1. monoclinic indium gallium zinc oxide (#10), (Al_Ga–Fᵢ) defect complex, Ga and Zn ordered in rows, charge 0, spin 1/2, about C1 symmetry, nucleus: Zn with 5 O at 1.96 to 2.20 Å, 2.2 Å from the atom with the most spin: DFT-HSE06 (remark: the isotropic part lacks core polarization) principal component of A(⁶⁷Zn) with the smallest absolute value -18.3 MHz, middle ⁶⁷Zn A-tensor principal value (ordered by magnitude) -21.2 MHz, largest-magnitude principal value of the ⁶⁷Zn hyperfine tensor -22.3 MHz
2. wurtzite ZnO (P63mc), N on O's site, charge +2, spin 1/2, about Cs symmetry, nucleus: Zn with 3 O at 1.95 to 1.96 Å and 1 N at 2.13 Å, 2.13 Å from the atom with the most spin, mean of 2 alike: DFT-HSE06 (remark: this charge is never the stable one; the isotropic part lacks core polarization) principal component of A(⁶⁷Zn) with the smallest absolute value 18.0 MHz, middle ⁶⁷Zn A-tensor principal value (ordered by magnitude) 18.9 MHz, largest-magnitude principal value of the ⁶⁷Zn hyperfine tensor 32.2 MHz
3. diamond cubic Si (Fd-3m), Zn on Si's site next to Zn on Si's site, charge 0, spin 1, about D3d symmetry, nucleus: Zn with 3 Si at 2.38 Å and 1 Zn at 2.80 Å, part of the defect, 2.38 Å from the atom with the most spin, mean of 2 alike: DFT-HSE06 (remark: the ground state is unsure; probably depends on the cell's size; the isotropic part lacks core polarization) principal component of A(⁶⁷Zn) with the smallest absolute value -12.8 MHz, middle ⁶⁷Zn A-tensor principal value (ordered by magnitude) -12.8 MHz, largest-magnitude principal value of the ⁶⁷Zn hyperfine tensor -22.3 MHz
4. beta-trisilicon tetranitride, Zn_Si defect, charge -1, spin 1/2, about Cs symmetry, nucleus: Zn with 4 N at 1.91 to 1.99 Å, part of the defect, 1.99 Å from the atom with the most spin: DFT-HSE06 (remark: the isotropic part lacks core polarization) principal component of A(⁶⁷Zn) with the smallest absolute value -10.8 MHz, middle ⁶⁷Zn A-tensor principal value (ordered by magnitude) -11.2 MHz, largest-magnitude principal value of the ⁶⁷Zn hyperfine tensor -16.5 MHz